DFT results

HSE06 predicts that MgCrPd6 (#123) has a DOS within ~0.4 eV of E_F of 0.568 states/eV per atom, a spin polarization P close to the Fermi level of -22.44 % and a largest local spin magnetic moment μ_spin of 3.741 Bohr magnetons.
AM05 predicts that Mg3YRhNi7 (#8) has a DOS within ~0.4 eV of E_F of 0.935 states/eV per atom.
rVV10 predicts that a neutral Li vacancy (VLi) in Li2PdBr6 (#162) (27-atom cell, μ_i = μ_i(pure element)) has a formation energy of 3.97 eV.
PET-OMAD-S (machine-learned potential) gives a neutral Ti vacancy (site 5 of 5) in Ti5Nb2C6N (P1) (28-atom cell, from the pure elements) a formation energy of 7.26 eV.